At the CHGNet 0.3.0 (machine-learned potential) level, tetragonal WSiO$_4$ (space group P-42$_1$m, No. 113) (remark: without LO-TO splitting) shows an ω$_{max}$(Γ) of 869 cm-1.